Computed values

According to r²SCAN+rVV10, Cu3 cluster on freestanding monolayer MoS₂ with one in 16 top S atoms missing (best structure from the search, no reaction with the substrate) (remark: this method missed its lab check) has a formation energy per atom with respect to bulk metal of 1.11 eV and a per-atom atomisation energy of the adsorbed cluster into gas-phase atoms, leaving the clean slab of 3.02 eV.
At the HSE06 ΔSCF on r²SCAN geometries level, an In atom (with a share of the trapped electrons; neighbours O at 2.13, 2.16, 2.16 and 2.20 Å; nearest metal In at 2.84 Å; 1.89 Å from the defect) at an O vacancy holding one H (charge -1; as H on metal; the missing O was bonded to 3 In; nearest metals In at 1.6 Å, In at 1.9 Å, In at 2.1 Å, Zn at 3.0 Å and Zn at 3.3 Å) in a-InGaZnO₄ (low density, 4.75 g/cc) (remark: not checked against measurements; a learned potential made the glass; it may ionize in a larger cell; metals trap two of the electrons, and in HSE06 such forms are almost never as stable as charge +1; without the cell's charged background, about 0.2 eV higher per unit of positive charge) shows an In 3d XPS binding energy shift vs. the mean over In atoms in the defect-free film of -0.93 eV.